Calculated properties

We ran RPBE on Si_Ni at the Σ5(310)[001] STGB in NiAl (CsCl structure) (1.29 solute atoms per nm²) (remark: not checked against measurements) and found that its segregation energy at the most favourable site relative to the corresponding bulk NiAl site, negative if bound is -1.38 eV.